PBE0-D3(BJ)//ωB97X-D3(BJ) run on gaseous CoCl2(C2H4)⁺, quintet, cation of: dichloro(ethylene)cobalt (remark: the triplet is spin-contaminated, so the true gap may differ much; a ground state's spin is unsure) finished: electronic energy of the triplet relative to the quintet = 0.04 eV